First-principles data

According to r2SCAN molecular dynamics, the recoil ejection of HfS from the surface of initially clean monoclinic HfO₂(1̄11) with 3.1 S per nm² substituted for O (Hf at z_top − 1.48 Å (z_top = highest atom), HfS kicked as one unit along the outward normal with its shared ligands, bonded to the surface via 4 Hf-O, 1 Hf-S and 1 S-Hf, A = 1.31 nm², T = 0 K, 17.27 eV recoil, single trajectory, fragment = kicked atoms + ligands that went with them − any that came off) (remark: may be off, as the trajectory didn't conserve energy well) has a height of the departing fragment above its starting position at 140.83 fs of 3.51 Å, a height of the departing fragment above its starting position at 182.83 fs of 4.02 Å, a height of the departing fragment above its starting position at 245.82 fs of 4.52 Å and a height of the departing fragment above its starting position at 314.82 fs of 5.02 Å.